First-principles data

r2SCAN+U predicts that NaNd3MnTi3O12 in P1 has an average volume per atom of 12 A^3/atom. r2SCAN predicts that Zr3PbC in Cmcm has a magnetic moment of 0.0 μB/atom. r2SCAN+rVV10 gives HgCd2Te2S in Cmc21 a bulk modulus B0 of 48 GPa. r2SCAN+rVV10 predicts that MgCdGe2As4 in I-4 has a bulk modulus B0 of 63 GPa. r2SCAN gives NaAcAu2 in Fm-3m a shear modulus of elasticity of 4 GPa and a Young's modulus of elasticity of 13 GPa. r2SCAN gives FeCo4Ga in P3m1 a max. atomic moment of 3.00 μB, a magnetization of 1.67 T, a magnitude of the spin polarisation P at the Fermi energy of 59 % and a magnetic energy difference ΔE = E_other − EFM (lowest-energy other order) of 83 meV per magnetic atom. r2SCAN+rVV10 gives Cd3BeSe4(331) in P-43m a γ_surf of 0.6 J m-2. r2SCAN gives CaPdIn(101) in Pnma (remark: on (101), S next to Ca, H to Pd) a dissociation barrier of adsorbed H2S (r2SCAN) of 0.10 eV, a r2SCAN energy of H2S fragments coadsorbed on neighboring sites of -1.73 eV and a r2SCAN transition-state energy for H2S dissociation of -0.544 eV.